{"formula": "monoclinic V₂H", "sg": "No. 12", "xc": "r2SCAN meta-GGA", "calculated E_g [eV]": 0.00, "lab value": "VH0.5 (alloy): band gap 0 eV (a metal, no gap)"}
{"formula": "orthorhombic CoCuGe₂", "sg": "No. 31", "xc": "PW91", "calculated E_g [eV]": 0.00}
{"formula": "GeAs2S2Te2", "sg": "I-4m2", "xc": "HSE06 hybrid DFT", "calculated E_g [eV]": 0.00}
{"formula": "orthorhombic TiMo₂", "sg": "No. 69", "xc": "r2SCAN meta-GGA", "calculated E_g [eV]": 0.00}